First-principles data

DFT-PBEsol gives Hg$_6$PbS$_8$Zn in #6 (remark: doubtful: the gap is so narrow that the bands may be inverted) a hole effective mass m$_h$* harmonically averaged over directions of 1.897 mₑ.

TASK gives AlBr$_4$Hg in #2 a hole effective mass m$_h$* harmonically averaged over directions of 1.371 mₑ.

optB88-vdW gives Zn4O3S in I-42m (-0.8% uniaxial strain along [110]) a hole effective mass m$_h$* harmonically averaged over directions of 0.504 mₑ.

LAK gives scheelite-type CaMoO4 in I41/a a hole effective mass m$_h$* harmonically averaged over directions of 2.147 mₑ.